Calculated properties

SCAN predicts that MoPt₂ in I4/mmm, no. 139 (at the lattice parameters of TaPt₂) has a mean Fermi velocity of 2.438 10⁵ m/s.